Computed values

At the RPBE on rescaled PBEsol geometries level, atomic hydrogen adsorbed on the (111) surface of Cu (copper) [No. 225] (unreconstructed, with the A step (close-packed, with a square microfacet), on the vicinal (557) surface with terraces 12.4 Å wide, one H per 7.6 Å of step) (remark: not checked against measurements) shows a binding energy to the step (from its best terrace site to its best step site, positive if it gathers at steps) of 0.06 eV, a change in the step energy per length (on moving the H from the terrace to the step) of -8 meV/Å, a log10 of the ratio of its best step site's occupancy to its best terrace site's (dilute Boltzmann estimate at 25 °C) of 1.0, a log10 of the ratio of its best step site's occupancy to its best terrace site's (dilute Boltzmann estimate at 200 °C) of 0.6 and a log10 of the ratio of its best step site's occupancy to its best terrace site's (dilute Boltzmann estimate at 400 °C) of 0.5.